Simulation summary

formula & method & result \\
\hline
Ti(CH$_3$)F$_3$ on Al-terminated Al$_3$Ti(110) & rev-vdW-DF2 & shortest bond from adsorbate Ti to surface Ti 2.64 Å; shortest bond from adsorbate Ti to surface Al 2.78 Å; shortest bond from adsorbate C to surface Al 2.18 Å; shortest bond from adsorbate F to surface Al 1.86 Å; Ti-C bond length within the adsorbate 2.29 Å; longest C-H bond length within the adsorbate 1.12 Å \\
Ti(C$_6$H$_6$)* on γ-TiAl(110) with Al termination & rev-vdW-DF2 & shortest bond from adsorbate Ti to surface Ti 2.62 Å; shortest bond from adsorbate Ti to surface Al 2.75 Å; longest Ti-C bond length within the adsorbate 2.37 Å; longest C-C bond length within the adsorbate 1.44 Å \\